DFT results

| Compound | Symmetry | Functional | Result |
|---|---|---|---|
| triclinic Sr2CrN3 | #2 | r2SCAN | electron density of states mass 3.0 m_e; effective density of conduction states at 300 K 1.3e+20 per cm³; distance to the next conduction band 0.57 eV; hole mass 4.1 m_e; hole density of states mass 7.6 m_e; effective density of valence states at 300 K 5.3e+20 per cm³ |
| tetragonal Bi16O25 | #121 | r2SCAN | electron density of states mass 4.6 m_e; effective density of conduction states at 300 K 2.4e+20 per cm³; distance to the next conduction band of its spin 0.00 eV; distance to the conduction bottom of the other spin 1.41 eV; hole mass 5.7 m_e; hole density of states mass 2.5 m_e |
| orthorhombic RbZnMoF6 | #74 | r2SCAN+U | electron density of states mass 0.34 m_e; effective density of conduction states at 300 K 5e+18 per cm³; distance to the next conduction band of its spin 0.38 eV; distance to the conduction bottom of the other spin 0.15 eV; hole mass 4.1 m_e; hole density of states mass 4.9 m_e |
| orthorhombic CsZnPdF6 | #74 | r2SCAN | electron density of states mass 7.8 m_e; effective density of conduction states at 300 K 5.5e+20 per cm³; distance to the next conduction band of its spin 0.00 eV; hole mass 2.5 m_e; hole density of states mass 5.8 m_e; effective density of valence states at 300 K 3.5e+20 per cm³ |
| trigonal Ni3O(OH)4 | #164 | r2SCAN+U+rVV10 | electron density of states mass 0.39 m_e; effective density of conduction states at 300 K 6.2e+18 per cm³; distance to the next conduction band of its spin 0.16 eV; hole mass 3.0 m_e; hole density of states mass 4.3 m_e; effective density of valence states at 300 K 2.3e+20 per cm³ |
| tetragonal Cs3Mn2Br2Cl5 | #139 | r2SCAN+U+rVV10 | electron density of states mass 0.79 m_e; effective density of conduction states at 300 K 1.8e+19 per cm³; distance to the next conduction band of its spin 0.00 eV; hole mass 4.7 m_e; hole density of states mass 6.3 m_e; effective density of valence states at 300 K 4e+20 per cm³ |
| rhombohedral KCmTe2 | #166 | r2SCAN+rVV10 | electron density of states mass 1.2 m_e; effective density of conduction states at 300 K 3.3e+19 per cm³; distance to the next conduction band of its spin 0.03 eV; hole mass 0.61 m_e; hole density of states mass 0.89 m_e; effective density of valence states at 300 K 2.1e+19 per cm³ |
| monoclinic EuHfO3Cl | #12 | r2SCAN | electron density of states mass 4.9 m_e; effective density of conduction states at 300 K 2.8e+20 per cm³; distance to the next conduction band of its spin 0.03 eV; distance to the conduction bottom of the other spin 3.89 eV; hole mass 4.8 m_e; hole density of states mass 5.8 m_e |